Computed values

A Ga atom (bonded to 4 O; 3.81 Å from the defect) at an O vacancy holding one H (charge -1; as H on metal; the missing O was bonded to 3 In and 1 Ga; nearest metals In at 1.6 Å, In at 1.8 Å, In at 2.2 Å, Zn at 3.5 Å and Ga at 3.6 Å) in glassy InGaZnO4 was studied in HSE06 on r2SCAN geometries (remark: such values missed their lab check; a learned potential made the glass; metals trap two of the electrons, and in HSE06 such forms are almost never as stable as charge +1; the sign means little, as η is near 1), where its ⁷¹Ga C_Q equals -15.6 MHz.

A Ga atom (bonded to 5 O at 1.88 to 2.04 Å) in amorphous mixed oxide of indium, gallium and zinc in the atomic proportions 3:2:1 (defect-free, melt-quenched sample 2) was studied in r2SCAN with semicore states (remark: such values missed their lab check; a learned potential made the glass), where its ⁷¹Ga C_Q equals -8.1 MHz.

Within HSE06 on r2SCAN geometries, a Ga atom (bonded to 4 O; 3.57 Å from the defect) at an O vacancy (charge 0; the missing O was bonded to 3 Ga; nearest metals Ga at 1.1 Å, Ga at 1.7 Å, Ga at 2.6 Å, Ga at 3.1 Å and Ga at 3.5 Å) in glassy Ga2O3 (remark: such values missed their lab check; a learned potential made the glass) is found to have a ⁷¹Ga C_Q of 17.7 MHz.

Within HSE06 on r2SCAN geometries, a Ga atom (bonded to 4 O; 3.09 Å from the defect) at interstitial H (charge -1; as a hydroxyl; nearest metals Zn at 2.4 Å, In at 2.7 Å, In at 2.8 Å, Ga at 2.9 Å and In at 3.1 Å) in amorphous mixed oxide of indium, gallium and zinc in the atomic proportions 2:2:1 (remark: such values missed their lab check; a learned potential made the glass; metals trap two of the electrons, and in HSE06 such forms are almost never as stable as charge +1) is found to have a ⁷¹Ga C_Q of 19.7 MHz.

A Ga atom (bonded to 4 O; 3.58 Å from the defect) at interstitial H (charge +1; as a hydroxyl; nearest metals Ga at 2.4 Å, In at 2.6 Å, Ga at 2.9 Å, In at 3.0 Å and In at 3.2 Å) in amorphous InGaO_x (In/Ga = 1/1) was studied in r²SCAN (remark: such values missed their lab check; a learned potential made the glass), where its ⁷¹Ga C_Q equals -9.1 MHz and its asymmetry ηQ of the quadrupole coupling tensor equals 0.49.

A Ga atom (bonded to 4 O; 3.57 Å from the defect) at interstitial H (charge +1; as a hydroxyl; nearest metals Ga at 2.3 Å, Zn at 2.4 Å, Zn at 2.7 Å, Zn at 2.7 Å and Ga at 3.2 Å) in amorphous mixed oxide of indium, gallium and zinc in the atomic proportions 1:3:2 was studied in LAK on r2SCAN geometries (remark: such values missed their lab check; a learned potential made the glass; the sign means little, as η is near 1), where its ⁷¹Ga C_Q equals 5.6 MHz.

Within HSE06 on r2SCAN geometries, a Ga atom (bonded to 4 O at 1.83 to 1.88 Å) (the 2nd highest in coupling of 3 such) in amorphous GaZnO_x (Ga/Zn = 1/2) (defect-free, melt-quenched sample 2) (remark: such values missed their lab check; a learned potential made the glass; the sign means little, as η is near 1) is found to have a ⁷¹Ga C_Q of 13.8 MHz.

A Ga atom (bonded to 5 O; 3.84 Å from the defect) at an O vacancy holding two H (charge +2; as one H on metal and a hydroxyl; the missing O was bonded to 3 Ga; nearest metals Ga at 1.6 Å, Ga at 2.0 Å, Ga at 2.3 Å, Zn at 3.1 Å and Ga at 3.2 Å) in amorphous Ga-Zn oxide (Ga:Zn = 2:1) was studied in r²SCAN (remark: such values missed their lab check; a learned potential made the glass), where its ⁷¹Ga C_Q equals -18.7 MHz and its asymmetry ηQ of the quadrupole coupling tensor equals 0.66.